First-principles data

We ran r2SCAN+rVV10 on SnCl2 (space group #12) and found that its shortest distance from Cl to its first shell of neighbours is 2.630 Å and its longest distance from Cl to its first shell of neighbours is 2.909 Å.